First-principles data

orthorhombic Mn₂Co₃Al (Cmmm) was studied in PBEsol, where its formation energy equals -0.21 eV/atom.
Neutral antisite Hf on the Ta sublattice (Hf_Ta) in tetragonal Hf₂TiTaN (P4/mmm) (calculated in a cell of 30 atoms) was studied in vdW-DF3-opt1, where its density of states within about 0.4 eV of the Fermi level equals 0.789 states/eV per atom.
Within PBEsol+SOC, a Cu dopant on a Mg site (Cu_Mg) in orthorhombic MgLa₂O₄ (Cmce) (1 of 4 replaced) is found to have a net spin moment of the cell of 0.996 μB, a largest spin moment on one atom of 0.574 μB and a largest orbital moment on one atom, in size of 0.027 μB.
A neutral Pt vacancy (V_Pt) in orthorhombic Cs₂PtSSe (Imm2) (calculated in a cell of 35 atoms) was studied in r2SCAN (remark: doubtful: the moment doesn't fit the electron count, so bands are partly filled on this k-mesh), where its net spin moment of the cell equals 1.322 μB and its largest spin moment on one atom equals 0.142 μB.
Within HSE06, the (010) surface of Cd3S2Se (Cc) (3.6 Å film) is found to have a surface energy of 0.25 J/m2.
Within PBEsol, Bi substituting for Sn in BaAu2SnS4 (C2221) (1 in 4) is found to have a substitution energy of 1.13 eV.
A neutral Si vacancy (V_Si) (site 7 of 8) in monoclinic TiPt₄Pd₃Si₈ (Pm) (supercell size: 32 atoms, reference: pure elements) was studied in PBEsol, where its formation energy equals 1.55 eV.
Within r2SCAN, triclinic Y₉ZrIn₆ (P1) (middle dopant–dopant configuration) is found to have a shortest distance between the two Zr atoms of 3.694 Å.